Au$_3$Ba$_2$Ge$_4$Mg [P$\bar{4}$m2], point defect Ga$_\text{Ge}$ (site 1 of 3), substituted fraction x = 1/16 | DFT (r2SCAN) | substitution energy: -0.3 eV
F$_2$O$_6$P$_2$Ti [P$\bar{3}$] | LDA+U (remark: doubtful) | hole conductivity effective mass (directional harmonic mean): 8.751 m₀
Hf$_5$Si$_3$ [P6$_3$/mcm], point defect Fe$_\text{Si}$, substituted fraction x = 1/12 | r²SCAN+rVV10 | near-Fermi-level density of states (DOS, window half-width ≈ 0.4 eV): 0.513 states/eV per atom | spin polarization P close to the Fermi level: -0.98 % | total spin moment m$_s$ of the cell: 2.55 μ_B | maximum atom-resolved spin moment: 2.515 μ_B
InNiPdY, (110)-oriented slab, approximately 9 Å thick | TASK | vacuum work function: 2.9 eV
Br$_4$CaTl$_2$(0 0 1) [C2/m], 15.8 Å thick | hybrid DFT (HSE06) | electron affinity (EA): 2.3 eV
NbRh [P2/m], point defect Au$_\text{Rh}$ (site 2 of 2), substituted fraction x = 1/12 | DFT (r2SCAN) | a: 4.882 Å | lattice parameter b: 2.839 Å | c-axis length: 7.018 Å | average distance from the impurity site to the 12 nearest atoms: 2.864 Å | relative change in mean atomic volume: 0.742 %
GeSiO4 [Pmmm] | hybrid DFT (HSE06) | a: 2.764 Å | lattice parameter b: 6.072 Å | c-axis length: 6.087 Å | crystal density: 5.356 g/cm³ | mean nearest-neighbor separation: 1.808 Å | mean Si–neighbor distance (6 nearest neighbors): 1.810 Å
PuRuB4 [Cmmm], Sc substituting for Pu, 1 in 4 | DFT (PBEsol) (remark: not the ground state) | substitution energy: -0.2 eV
AsO$_3$Sc [R3m], point defect Ne$_\text{i}$ (q = 0), supercell size: 35 atoms | hybrid DFT (HSE06) | calculated largest energy gap near the Fermi level: 5.664 eV | calculated highest occupied to lowest unoccupied eigenvalue gap: 5.664 eV
Zn3In, (001) film, about 8 Å thick, with Al for the outermost In | DFT (LDA) | near-Fermi-level density of states (DOS, window half-width ≈ 0.2 eV): 0.347 states/eV per atom
Sr2AlNbO6 [Fm-3m], Cd substituting for Nb, 1 in 4 | MS-PBEl (remark: doubtful: it includes the strain energy of another functional's geometry) | substitution energy: 12.1 eV
S$_2$Sc$_5$(0 0 1) [C2/c], 12.4 Å thick | hybrid DFT (HSE06) (remark: doubtful: it includes the strain energy of another functional's geometry) | surface energy per unit area: 1.3 J/m²
Pt3Ni5Ge3Si5 [Cm], Ag substituting for Ni (next to 3 Ge, 3 Ni, 1 Pt and 3 Si), 1 in 10 | DFT (PBEsol) | near-Fermi-level density of states (DOS, window half-width ≈ 0.4 eV): 0.321 states/eV per atom
GeIr$_2$Mg$_4$Si(11$\bar{2}$0) [P$\bar{6}$m2], 10.5 Å thick | DFT (r2SCAN) | near-Fermi-level density of states (DOS, window half-width ≈ 0.2 eV): 0.423 states/eV per atom
MgZr3N [Pmmm], neutral O interstitial, 30-atom cell | DFT (PBEsol) | near-Fermi-level density of states (DOS, window half-width ≈ 0.4 eV): 0.632 states/eV per atom
RuTi$_2$(0 1 0) [Cmcm], 19.8 Å thick | hybrid DFT (HSE06) (remark: doubtful: it includes the strain energy of another functional's geometry) | surface energy per unit area: 2.7 J/m²
BaMo$_3$Se$_3$ [P6$_3$/m] | DFT (LDA) (remark: doubtful: it includes the strain energy of another functional's geometry) | formation energy per atom: -0.9 eV atom⁻¹
AlK$_2$LiP$_2$ [Ibam] | hybrid DFT (HSE06) | hole conductivity effective mass (directional harmonic mean): 1.825 m₀
FePd2Ni6 [C2/m], (010) surface, 5.3 Å film | DFT (PBEsol) | surface energy per unit area: 2.5 J/m²
Fe$_4$Ni$_5$Pd$_4$, (100)-oriented slab, ca. 9 Å thick, in the ordered crystal's own setting, outermost Fe sites occupied by Mn | HISS | calculated electronic band gap: 0.0 eV
Y3TaO7 [Cmcm], Hf substituting for Ta, 1 in 4 | hybrid DFT (HSE06) (remark: doubtful: it includes the strain energy of another functional's geometry) | substitution energy: 1.5 eV
LuO$_6$Ra$_2$Sb [Fm$\bar{3}$m], point defect V$_\text{O}$ (q = 0), 30 atoms per supercell, pure elements as reference | DFT (r2SCAN) | formation energy: 4.9 eV
In$_4$PdY$_5$(1 1 0) [P4/mmm], 9.9 Å thick | HISS | calculated electronic band gap: 0.0 eV
CsLi$_3$Nb$_3$S$_{12}$Ta [R$\bar{3}$] | MACE-MPA-0 (machine-learned potential) (remark: doubtful: the cell and its end members may not have kept one structure) | energy of mixing ΔE$_{mix}$ (reference states: CsLi$_3$Ta$_4$S$_{12}$ and CsLi$_3$Nb$_4$S$_{12}$, both in space group Im$\bar{3}$): 1.328 meV per atom